First-principles data

r2SCAN meta-GGA predicts that Sr2Nb2O7 in Ima2 has a heat of formation of -3.2 eV atom⁻¹.
r2SCAN+U predicts that CuVO₂ in C2/m has a heat of formation of -1.8 eV atom⁻¹.
r2SCAN+rVV10 gives Se2S in P2/c a heat of formation of 0.1 eV atom⁻¹.
r2SCAN meta-GGA gives HgAu₂SnS₄ in C2/m a heat of formation of -0.2 eV atom⁻¹.
r2SCAN meta-GGA predicts that Pd₃B in Pnma has a heat of formation of -0.3 eV atom⁻¹.
r2SCAN meta-GGA predicts that NaPt₂Cd₃ in P6/mmm has a heat of formation of -0.3 eV atom⁻¹.
r2SCANh predicts that KHI₂ in P2₁/c has a heat of formation of -0.8 eV atom⁻¹.
r2SCAN meta-GGA gives Na₂HgCd₃Te₅ in P-1 a heat of formation of -0.6 eV atom⁻¹.